Task: estimate the r2SCAN result for Sc4MgSnC2 in P-6m2.
Answer: average Bader volume per Sc atom 12.0 Å³, average Bader volume per Mg atom 33.6 Å³, average Bader volume per Sn atom 32.6 Å³ and average Bader volume per C atom 18.4 Å³

Q: What does r2SCAN give for Fe2TaSn in Fm-3m?
A: The modulus of rigidity (G) is 98.6 GPa, the Young's modulus of elasticity is 247 GPa, the lateral contraction ratio ν is 0.25, the density is 11.6 g/cm^3, the bulk modulus of elasticity is 168 GPa and the universal anisotropy is 0.18.

Task: estimate the r2SCAN result for Sr2NiPtAl4 in Amm2.
Answer: real part ε_1 of the complex permittivity for 633 nm light -4.1 and imaginary dielectric function ε_2(633 nm) 10

Q: What does r2SCAN+U give for Rb2CuPdF6 in I4/mmm?
A: The n(Rb 4p) per atom summed over filled states is 6.0, the Rb 4p-band center vs. VBM (occupied states) is -8.90 eV, the n(Cu 3d) per atom summed over filled states is 9.1, the Cu 3d-band center vs. VBM (occupied states) is -3.60 eV, the n(Pd 4d) per atom summed over filled states is 8.3 and the Pd 4d-band center vs. VBM (occupied states) is -1.95 eV.

Q: What does r2SCAN+rVV10 give for CsAuPSeS2 in C2/m?
A: The Se 4p-band center vs. VBM (occupied states) is -1.54 eV, the n(S 3p) per atom summed over filled states is 4.6 and the S 3p-band center vs. VBM (occupied states) is -3.05 eV.

Task: estimate the r2SCAN+rVV10 result for La2GeS5 in P2_1/c.
Answer: elastic constant C44 22.7 GPa, elastic constant C55 20.2 GPa, elastic constant C66 31.0 GPa, elastic constant C15 -6.9 GPa, elastic constant C25 -1.6 GPa and elastic constant C35 6.8 GPa

Q: What does r2SCAN give for Ba(N3)Cl in P2_1/m?
A: The average Bader volume per Ba atom is 25.2 Å³, the average Bader volume per N atom is 14.0 Å³ and the average Bader volume per Cl atom is 30.2 Å³.

Q: What does r2SCAN give for Cu8TeS4 in Cm?
A: The density of states at the Fermi level is 0.41 per eV per atom.

Q: What does r2SCAN give for LiNpF6 in Fm-3m?
A: The minimum lithium–fluorine bond distance d_min is 2.02 angstrom and the minimum neptunium–fluorine bond distance d_min is 2.07 angstrom.

Task: estimate the r2SCAN+U result for Li2MnV(PO4)2F2 in P-1.
Answer: formation energy from the elements -2.65 eV atom⁻¹

Task: estimate the r2SCAN result for TiCr6P4 in P-6m2.
Answer: electric field gradient V_zz at Ti 0.74 ×10²¹ V/m², Ti-site field-gradient asymmetry parameter 0.98, modulus of the titanium nuclear quadrupole coupling e²Qq/h 4.41 MHz and max. NQR freq. (Ti) 0.847 MHz

Task: estimate the r2SCAN result for RhIr4 in R-3m.
Answer: CIELAB lightness L* 90, CIELAB a* 0.00, CIE 1976 b* coordinate -1 and CIELAB chroma 1